Q: What does r2SCAN+rVV10 give for the neutral calcium self-interstitial in Ca$_{5}$P$_{3}$H (#193) (periodic cell with 36 atoms) (remark: doubtful: the moment doesn't fit the electron count, so bands are partly filled on this k-mesh)?
A: The total magnetization of the cell is 1.114 μ_B and the largest on-site spin moment is 0.087 μ_B.

Task: estimate the r2SCAN+D3(BJ)-ATM result for boron replacing silicon in bismuth orthosilicate (#220) (substituted fraction x = 1/6) (remark: doubtful: the moment doesn't fit the electron count, so bands are partly filled on this k-mesh).
Answer: total magnetization of the cell 0.766 μ_B and largest on-site spin moment 0.069 μ_B

Task: estimate the PBEsol+SOC result for a neutral O vacancy (6-fold site) in Ca2MnO4 (Cmce) (28-atom cell) (remark: not the ground state; doubtful: the moment doesn't fit the electron count, so bands are partly filled on this k-mesh).
Answer: total magnetization of the cell 13.76 μ_B, largest on-site spin moment 3.280 μ_B and maximum magnitude of the site-projected orbital moment 0.018 μ_B

Q: What does LDA give for Se substituting for Cl in K4AuCl3 (Pm-3m) (1 in 12)?
A: The total magnetization of the cell is 1 μ_B and the largest on-site spin moment is 0.765 μ_B.

Q: What does HSE06 give for chlorine replacing selenium (site 1 of 3) in CdHgSeTe (#156) (substituted fraction x = 1/9) (remark: doubtful)?
A: The total magnetization of the cell is 0.000 μ_B and the largest on-site spin moment is 0.000 μ_B.

Q: What does Hartree-Fock give for boron replacing zinc in Sr$_{3}$ZnPtO$_{6}$ (#167) (substituted fraction x = 1/4)?
A: The total magnetization of the cell is 1 μ_B and the largest on-site spin moment is 0.443 μ_B.

Q: What does MS-B86bl give for a neutral O vacancy (next to 2 H) in H2NiSeO5 (C2/c) (36-atom cell)?
A: The total magnetization of the cell is 8 μ_B, the largest on-site spin moment is 1.690 μ_B and the median optical transition energy is 9.168 eV.

Task: estimate the r2SCAN+rVV10 result for rhenium replacing niobium in lanthanum niobate (#88) (substituted fraction x = 1/8).
Answer: total magnetization of the cell 2 μ_B and largest on-site spin moment 0.930 μ_B